Calculated properties

Within rVV10, a sheet of CaSn₂S₅ [#59] (2 layers thick) is found to have an E_vac − E_VBM of 6.40 eV. A (010) slab of CdHgZnSe₃ [#8] (8.4 Å thick film) was studied in HSE, where its E_vac − E_VBM equals 6.12 eV. A (112̄0) slab of ordered Cd₀.₂₅Zn₀.₇₅Te [#160] (10.9 Å thick film) was studied in GGA-PBEsol, where its E_vac − E_VBM equals 5.19 eV. Within r2SCAN+D4, neutral antisite P on the S sublattice (P_S) in a sheet of Ag₂CdP₂S₆ (33-atom simulation cell) (remark: doubtful) is found to have an E_vac − E_VBM of 5.89 eV. A sheet of ordered In₀.₅Al₀.₅Cl₃ [#5] (4 layers thick) was studied in PBEsol+D3, where its E_vac − E_VBM equals 7.67 eV. A (110) slab of SnPtO₄ [#109] (6.9 Å thick film) was studied in HISS+SOC, where its E_vac − E_VBM equals 8.61 eV. Within r²SCAN, a (010) slab of ordered Cd₀.₇₅Hg₀.₂₅S₀.₇₅Se₀.₂₅ [#8] (6.3 Å thick film) is found to have an E_vac − E_VBM of 6.15 eV. A (100) slab of ordered Ba₀.₂Ca₀.₈Te [#12] (13.1 Å thick film) was studied in PBEsol+D3, where its E_vac − E_VBM equals 4.80 eV. The (11-20) surface of Ga3BN2P2 [P3m1] (8.3 Å film) was studied in GGA-PBEsol, where its E_vac − E_VBM equals 5.01 eV. The (101) surface of Zr2N2O [I4/mmm] (11.3 Å film) was studied in GGA-PBEsol, where its E_vac − E_VBM equals 4.96 eV. The (010) surface of σ-Ni2P2O7 [P21/c] (14.7 Å film) was studied in BEEF-vdW (remark: not the ground state), where its E_vac − E_VBM equals 7.02 eV. Within GGA-PBEsol, a (010) slab of RbHg₂InTe₄ [#23] (13.2 Å thick film) is found to have an E_vac − E_VBM of 5.47 eV. Within r2SCAN+D3(BJ), substitutional Te on the Se site (Te_Se) (site 2 of 3) in a sheet of ordered MoS₀.₅Se₁.₅ (substitution level 1/18) (remark: doubtful) is found to have an E_vac − E_VBM of 5.86 eV. A sheet of PtTe₂ [#12] (number of layers: 1) was studied in DFT-LDA, where its E_vac − E_VBM equals 4.98 eV. A (100) slab of HCdOF [#31] (12.1 Å thick film) was studied in GGA-PBEsol, where its E_vac − E_VBM equals 6.40 eV. Within GGA-PBEsol, a (001) slab of Cd₂CuP₂O₈ [#2] (19.5 Å thick film) is found to have an E_vac − E_VBM of 6.25 eV. A (100) slab of ordered GaP₀.₄Sb₀.₆ [#44] (8.3 Å thick film) was studied in HSEsol, where its E_vac − E_VBM equals 5.29 eV. A (100) slab of CdZn₂Te₃ [#36] (6.6 Å thick film) was studied in DFT-LDA, where its E_vac − E_VBM equals 5.78 eV. The (11-20) surface of Na2ScO6I [R-3] (5.5 Å film) was studied in HISS, where its E_vac − E_VBM equals 7.16 eV. A (101̄1) slab of CoAs₂O₆ [#162] (12.1 Å thick film) was studied in GGA-PBEsol (remark: not the ground state), where its E_vac − E_VBM equals 6.05 eV. Within r²SCAN, a (100) slab of orthorhombic LaYO₃ [#62] (12.1 Å thick film) is found to have an E_vac − E_VBM of 5.38 eV. A (110) slab of antifluorite Li₂S [#225] (4.0 Å thick film) was studied in GGA-PBEsol, where its E_vac − E_VBM equals 5.23 eV. Within HSE, a (010) film of BeZnS2 (about 12 Å thick ({10-10} on the underlying hexagonal axes)) is found to have an E_vac − E_VBM of 6.66 eV. The (11-20) surface of HgIn4P4S [R3m] (8.3 Å film) was studied in DFT-LDA, where its E_vac − E_VBM equals 5.58 eV. Within GGA-PBEsol, a (100) slab of Li₂PbGeSe₄ [#121] (3.4 Å thick film) is found to have an E_vac − E_VBM of 5.63 eV. A (100) slab of ordered In₀.₈Ga₀.₂P [#82] (9.1 Å thick film) was studied in r²SCAN, where its E_vac − E_VBM equals 4.74 eV. Within HSE, a (001) slab of SrTlO₂Br [#11] (16.4 Å thick film) is found to have an E_vac − E_VBM of 6.12 eV. Within DFT-LDA, a (010) slab of ordered Si₀.₅Ge₀.₅ [#11] (H-terminated 7.8 Å slab) is found to have an E_vac − E_VBM of 4.68 eV. A (010) slab of Cs₂Sb [#62] (9.5 Å thick film) was studied in GGA-PBEsol (remark: doubtful), where its E_vac − E_VBM equals 1.54 eV. Within GGA-PBEsol, a (001) slab of ZrP₂O₇ [#58] (8.2 Å thick film) is found to have an E_vac − E_VBM of 7.29 eV. Within r2SCAN+D3(BJ), a sheet of PoHgSe₂ [#12] (4 layers thick) is found to have an E_vac − E_VBM of 5.15 eV. A (100) slab of Cs₂CuMnCl₆ [#139] (3.6 Å thick film) was studied in HISS, where its E_vac − E_VBM equals 7.70 eV.